Computed values

At the r2SCAN meta-GGA level, Ir₅MgSc₆ (Immm, orthorhombic) shows a volume-normalized absorption cross section of a small nanosphere in water (400–700 nm) of 20 μm²/μm³ and a volume-normalized absorption cross section of a small nanosphere in water (700–1350 nm) of 3.9 μm²/μm³.